DFT results

Al0.108In0.892P in #216, randomly substituted solid solution; r2SCAN+rVV10; mixing energy: 4.0 meV/atom; interaction parameter: 0.083 eV per shared site; density: 4.55 g/cm³; volume above Vegard's law: -0.2 %
monoclinic SnTe4Y2(20-1) surface in #12, outermost layer Te, subsurface Y, from the bulk band edges; HSE; electron affinity: 4.03 eV